Calculated properties

1. scheelite-type HfGeO₄, iridium dopant on a germanium site, 25% Ir-doped: revTPSS net spin moment of the cell 1 μB, largest spin moment on one atom 0.647 μB
2. Fe₆CoGe in R3̄m, neutral boron interstitial defect, supercell size: 32 atoms, reference: pure elements: r2SCAN defect formation energy 1.42 eV
3. Ca₂VO₃ in C2/m, neutral oxygen vacancy (next to 3 Ca and 3 V), supercell size: 48 atoms, reference: pure elements: r²SCAN+D3(BJ)-ATM defect formation energy 6.47 eV
4. ScNbO₄(0 1 0) surface in C2/c, 10.5 Å thick: r²SCAN+D3(BJ)-ATM (remark: doubtful: the cells may differ in a second way, such as a distortion that only some of them made, so their differences needn't come from the stated change) surface energy 1.24 J/m²
5. Rh3Ni3Cu2Al8 in P4/mmm, neutral Ni-on-Cu antisite, 32-atom cell: PBEsol density of states within about 0.4 eV of the Fermi level 0.403 states/eV per atom
6. Sc₈C₂O(1 1 0) surface in C2/m, 11.2 Å thick: SevenNet-0 (machine-learned potential) surface energy 1.33 J/m²
7. NaMg₂AlS₄(1 0 0) surface in I4̄2m, 12.0 Å thick: BLYP electron affinity 3.58 eV
8. delta-Pd₂Al₃(112̄0) surface in P3̄m1, 4.2 Å thick: r²SCAN+D3(BJ) density of states within about 0.2 eV of the Fermi level 0.599 states/eV per atom
9. HfZr2TiN4 in P3m1, (11-20) surface, 7.7 Å film: HSE06 (remark: doubtful: it includes the strain energy of another functional's geometry) surface energy 2.52 J/m²
10. wurtz-kesterite Li₂ZnGeSe₄, nickel dopant on a lithium site (site 1 of 2), 1 out of 8: r²SCAN+rVV10 net spin moment of the cell 1 μB, largest spin moment on one atom 0.941 μB
11. Au3Cu5Sn8 in P-3m1, neutral Au-on-Sn antisite (site 4 of 4), 48-atom cell, from the pure elements: PET-OMat-S (machine-learned potential) defect formation energy 0.10 eV
12. TaNi₅PdAl in P4/mmm: r2SCAN density of states within about 0.4 eV of the Fermi level 0.383 states/eV per atom, energy of mixing from TaPd6Al and TaNi6Al in the P4/mmm structure 62.44 meV/atom
13. WNi₂ in Immm: PBEsol+DMFT theoretical band gap 0.00 eV
14. V₆CuAg₃ in Amm2: SOGGA (remark: doubtful: it includes the strain energy of another functional's geometry) energy of formation 0.14 eV per atom
15. FeBi₂ in I4/mcm, tin dopant on a bismuth site, 1 out of 16: LDA (remark: doubtful) net spin moment of the cell 17.05 μB
16. LaCu₄AsP₂ in P4/nmm, neutral arsenic vacancy, 32-site supercell: HSE06 density of states within about 0.4 eV of the Fermi level 0.134 states/eV per atom
17. HfZrN in P3m1, oxygen dopant on a nitrogen site, 1 out of 9: SevenNet-0 (machine-learned potential) substitution energy -0.85 eV
18. In₂Ga₃P₄Sb in P1, neutral indium vacancy (site 1 of 2), 30-site supercell: PBEsol (remark: doubtful) net spin moment of the cell 0.250 μB, largest spin moment on one atom 0.081 μB
19. Ra₂PdO₃ in Immm: HSE12s theoretical smallest direct gap 2.519 eV
20. Hf2Au8Zn in Immm, (010) surface, 9.8 Å film: PET-OMat-S (machine-learned potential) (remark: doubtful: the cells may differ in a second way, such as a distortion that only some of them made, so their differences needn't come from the stated change) surface energy 1.05 J/m²
21. MgZnSi2P4 in I-4: r2SCAN bulk modulus 86 GPa
22. Cs₂TeCl₄Br₂(1 0 0) surface in I4/mmm, 15.1 Å thick: r²SCAN+D4 electron affinity 3.91 eV
23. Tm(0 0 1) surface in Fm3̄m, 7.5 Å thick: r2SCAN (remark: doubtful) surface energy 0.78 J/m²
24. Rb5AgAs2 in R-3m: PBEsol elastic Debye temperature 131.7 K